DFT results

half-Heusler PbAuY
functional: DFT (r2SCAN)
partial charge on gold from Bader analysis: -1.44 e

AuAgCs2 (Cmcm)
functional: DFT (r2SCAN)
partial charge on gold from Bader analysis: -0.96 e